## B_Si at the a-Ti0.50Si0.50/Si interface (wide sample 6, layer 1, site 5, nearest neighbors: 1 Ti, 4 Si)
a tunnelling model on r²SCAN (VASP, relaxed) results
base-10 logarithm of the contact resistivity in Ω·cm²: -9.03

## Ga for Si in plane 2 (site 4, with 1 Ti and 4 Si as neighbours) at a contact of amorphous Ti0.33Si0.67 on Si, sample 2
a tunnelling model on HSE06 + SOC results
base-10 logarithm of the contact resistivity in Ω·cm²: -9.09